First-principles data

According to PBEsol, harmonic, RbNaMg₂F₆ (space group P4mm) has a PBEsol frequency of the lowest zone-center optical mode (imaginary given as negative) of 56 cm^-1, a highest zone-centre vibrational frequency in PBEsol neglecting LO–TO splitting of 470 cm^-1, a lowest phonon frequency at cell-doubling q-points (PBEsol, negative if imaginary) of -49 cm^-1, a GGA-PBEsol frequency of the leading phonon instability (negative, 0 if absent) of -49 cm^-1 and an ω_max (PBEsol phonons) of 557 cm^-1.

According to DFT-PBEsol, BaAl₆Ge₂ (space group P4/mmm) has an average volume per atom of 19.9 Å³/atom.

At the r2SCAN+rVV10 with independent particles and HSE06's gap, where absorption reaches 1 per μm level, Mg2ZnBN3 (space group R3m) shows an absorption onset (α = 1 μm⁻¹) of 2.15 eV.

At the HSE06+D3 level, Ga2Te5(NH2)2 (space group P1) shows a total magnetic moment per atom of 0.00 μB/atom.